First-principles data

- Au2MgSiS3Se (Cm): evGW0@r2SCAN calculated electronic band gap 2.2 eV
- Zn2SiO4 (I-42d), -3% uniaxial strain along [001]: TPSS calculated electronic band gap 2.9 eV; vs measured: unstrained Zn2SiO4 (willemite, R-3): band gap 5.4 eV